Computed values

wurtzite ZnO (P63mc), Li on Zn's site, charge -1
functional: HSE06
Li self-force constant along the softest principal axis: 4.2 eV/Å²
middle eigenvalue of the on-site force-constant matrix of Li: 4.5 eV/Å²
Li self-force constant along the stiffest principal axis: 4.5 eV/Å²

4H-silicon carbide (P63mc), Li_Si defect, 4H polytype, quasi-cubic (k) Si site, neutral, 3 unpaired electrons
functional: PBEsol
remark: from a small supercell, whose images affect the defect strongly
Li self-force constant along the softest principal axis: 3.8 eV/Å²
middle eigenvalue of the on-site force-constant matrix of Li: 5.2 eV/Å²
Li self-force constant along the stiffest principal axis: 5.3 eV/Å²